| Formula | Symmetry | System | Theory | Remark | Result |
|---|---|---|---|---|---|
| ordered GaSe<sub>0.75</sub>S<sub>0.25</sub> | C2/m, No. 12 | 2D sheet, number of layers: 2 | HSE06+D3(BJ) | - | calculated band gap 2.5 eV |
| Nb5AlSn2 | C2/c | Hf substituting for Nb (15-fold site), 1 in 20 | r2SCAN+SOC | doubtful: it includes the strain energy of another functional's geometry | substitution energy -0.3 eV |
| Pd<sub>4</sub>Sb<sub>4</sub>Zr<sub>3</sub> | I-42m, No. 121 | neutral V<sub>Zr</sub> (site 2 of 2), 33-atom supercell | DFT-r2SCAN | - | calculated widest gap near the Fermi level 0.331 eV; calculated gap between filled and empty levels 0.000 eV |
| Zr2Nb2CN | P4mm | Hf substituting for Zr (next to 1 N), 12.5% Hf | DFT-r2SCAN | - | density of states within about 0.4 eV of the Fermi level 0.640 states/eV per atom |